{"formula": "zinc blende CdTe", "sg": "F-43m", "case": "As-H pair (As_Te–H_i), energetically preferred configuration in each charge state", "xc": "r2SCAN", "remark": "not checked against measurements", "defect relaxation volume for q = 0 [Å^3]": 0.8, "strain derivative of the formation energy in charge state 0 under tensile biaxial strain in the (001) plane [meV/%]": -1, "strain sensitivity of the defect formation energy under [110] uniaxial tensile stress, signed minimum over orientations (q = 0) [meV/%]": -2, "dE_f/dε for uniaxial stress ∥ [110] (ε > 0 in tension, q = 0, max. over orientations) [meV/%]": 1}
{"formula": "corundum (Al2O3)", "case": "C-Cl pair (C_Al–Cl_O), energetically preferred configuration in each charge state", "xc": "DD-r2SCAN", "remark": "not checked against measurements", "relaxation volume at charge +1, Fermi level at the top of the valence band [Å^3]": 10.3, "ΔV_rel (q = +1, E_F = E_C) [Å^3]": 18.4}
{"formula": "α-Ge", "case": "Se at a substitutional site, energetically preferred configuration in each charge state", "xc": "HSE06", "defect relaxation volume for q = 0 [Å^3]": 14.7, "strain derivative of the formation energy in charge state 0 under tensile biaxial strain in the (001) plane [meV/%]": -87, "strain coefficient of the formation energy for uniaxial stress along [110], tension positive, charge state q = 0 [meV/%]": -42}
{"formula": "cubic CaF2", "case": "O-Y pair (O_F–Y_Ca), energetically preferred configuration in each charge state", "xc": "DD-r2SCAN", "remark": "not checked against measurements", "relaxation volume at charge +1, Fermi level at the top of the valence band [Å^3]": 2.5, "ΔV_rel (q = +1, E_F = E_C) [Å^3]": 13.8}
{"formula": "O4SiZr", "sg": "I41/amd", "case": "Au interstitial, at the lowest point of the migration energy curve", "xc": "r2SCAN", "remark": "not checked against measurements", "relaxation volume at charge +1, Fermi level at the top of the valence band [Å^3]": 14.4, "ΔV_rel (q = +1, E_F = E_C) [Å^3]": 18.8}
{"formula": "Ti2N", "sg": "P42/mnm", "case": "Cl migration by the interstitial mechanism, at rest Cl takes a site of N and pushes that atom out, at the highest saddle for diffusion along [001], Cl next to 8 Ti and 4 N", "xc": "r2SCAN", "remark": "rough, from a coarse k-mesh", "V_rel [Å^3]": 11.4}
{"formula": "Si2Ta", "sg": "P6222", "case": "S_i diffusion, stable site: S on an Si site with the Si kicked out, topmost saddle for [001] hopping, S surrounded by 4 Si and 4 Ta, host Si pushed off-site", "xc": "r2SCAN", "remark": "rough, from a coarse k-mesh", "V_rel [Å^3]": 17.5}
{"formula": "4H-CSi", "case": "Be-Ga pair (Be_Si–Ga_Si), energetically preferred configuration in each charge state", "xc": "DD-r2SCAN", "remark": "the pair may not be bound; not checked against measurements", "relaxation volume at charge -2, Fermi level at the top of the valence band [Å^3]": 4.4, "ΔV_rel (q = -2, E_F = E_C) [Å^3]": 3.4, "sensitivity of the defect formation energy to biaxial tensile strain in the (001) plane, charge state -2, electron chemical potential at the VBM [meV/%]": -25, "strain derivative of the defect formation energy for uniaxial stress along [100] (tensile strain positive), charge state -2, E_F at the VBM, minimum over defect orientations [meV/%]": -37, "max. dE_f/dε over orientations (uniaxial stress ∥ [100], tensile ε > 0, q = -2, E_F = E_VBM) [meV/%]": 29}